Crystal  Symmetry  Method  Calculated band-gap energy [eV]
PbSn2ZnSe3S  P1  sX-LDA  0.82